When intermetallic NiCuZn₂ [Pmmm] (-2.4% (010) epitaxial strain, {001} in tetragonal indexing) is calculated with PBEsol, the density of states within about 0.4 eV of the Fermi energy is 0.390 states/eV per atom. We ran r2SCAN on C2 Hf1 Si1(112̄0) surface [R3m] (5.0 Å thick layer) and found that its surface energy γ is 1.94 J/m². We ran PBE on the (101̄0) surface plane of Co₂NiSi₆ (cobalt nickel silicide) [P3̄m1] (9.8 Å thick layer) and found that its WF is 4.92 eV. We ran PBEsol on HfO₂ (hafnium oxide) [Pca2₁] and found that its theoretical largest eigenvalue gap in the neighborhood of the Fermi level is 4.325 eV and its theoretical E_LUMO − E_HOMO is 4.325 eV. As measured, HfO2 (monoclinic, P21/c) has a band gap of 5.7 eV. When a (001) slab of TiSe (titanium selenide) (thickness: approx. 9 Å) is calculated with HSEsol, the theoretical E_gap is 0.00 eV. When V2SnMoO8 [Immm] is calculated with PET-OMat-S (machine-learned potential), the Hill-averaged shear modulus G_H is 98.70 GPa, the Hill Young's modulus E_H is 255.7 GPa, the max. Γ phonon freq. (computed cell) is 743.2 1/cm, the energy relative to the composition-weighted average of V₃MoO₈ and Sn₃MoO₈ in their Immm forms is 11.98 meV/atom, the VRH Poisson's ratio is 0.295 and the polycrystalline P-wave velocity is 7.896 km/s. We ran PBE+D3(BJ) on a 2D slab of ordered In₀.₅Ga₀.₅S₀.₅Se₀.₅ [R3m] (layer count 3) (remark: doubtful) and found that its ionisation energy is 6.13 eV. When intermetallic FeCo₄(1 1 0) surface [I4/mmm] (7.1 Å thick layer) is calculated with PBE, the WF is 4.53 eV. We ran rSCAN on Ir substituting for Pd in Na2PdC2 [P-3m1] (1 in 6) and found that its theoretical E_LUMO − E_HOMO is 0.000 eV. When SnPbF₄ (tin lead fluoride) [P4/mmm] is calculated with PET-MAD-S 1.6 (machine-learned potential) (remark: doubtful: the cell and its end members may not have kept one structure), the energy relative to the composition-weighted average of PbF₂ and SnF₂ in their Fm3̄m forms is 1.234 meV/atom. When Al at the Ge position (Al_Ge) (site 2 of 6) in ordered Ge₀.₇₅Si₀.₂₅ [Cm] (1 out of 24) is calculated with PBE, the cell parameter a is 14.95 Å, the unit cell dimension b is 4.004 Å, the c is 6.936 Å, the average distance from the dopant site to its 4 nearest neighbors is 2.458 Å and the lattice volume change on a per-atom basis is 0.174 %. When a 2D slab of B1 N1 [P6̄m2] (layer count 4) is calculated with AM05 (remark: doubtful), the electron affinity is 1.69 eV. When B1 N1 (cubic, F-43m) is measured, the electron affinity is -0.3 eV.